CoNi2Si6 [Immm], (001) surface, 22.6 Å film | GGA-PBEsol | work function: 4.9 eV
(110) B1 ZrN surface, film 8.1 angstroms in thickness | GGA-PBEsol | work function: 3.0 eV; vs measured: ZrN (Fm-3m): work function 3.9 eV
2H-NbS2 [P63/mmc], sheet, 3 layers | PBE+D3(BJ) | work function: 6.1 eV
rhombohedral NiIBr [R3m], 2D sheet, 2-layer-thick film | rev-vdW-DF2 (remark: doubtful) | work function: 5.0 eV
(001) monoclinic MoCrSi2 surface [P21], film 4.7 angstroms in thickness | DFT-LDA | work function: 4.5 eV
(010) orthorhombic TiSi surface [Cmmm], film 10.3 angstroms in thickness | WC | work function: 3.7 eV
(110) L10 AuAg surface, film 4.1 angstroms in thickness | GGA-PBE | work function: 4.8 eV
alpha-MnTe [P63/mmc], (11-20) surface, 6.3 Å film | GGA-PBEsol (remark: not the ground state) | work function: 4.6 eV; vs measured: MnTe (P63/mmc): work function 5.14 eV (film, UPS)